| Crystal | Symmetry | System | Theory | Density of states within about 0.2 eV of the Fermi level [states/eV per atom] | Energy relative to the unstrained cell [meV/atom] | Mean in-plane stress, positive in tension [GPa] |
|---|---|---|---|---|---|---|
| Cr3N | P6_322, #182 | -3% biaxial strain in the (0001) plane | DFT (r2SCAN) | 0.850 | 29.30 | -16.38 |